Computed values

Calculations on RbK₇ZnSn (P3m1) with PBEsol with the coupling to phonons yield a Sommerfeld coefficient of 15.65 mJ/(mol K²).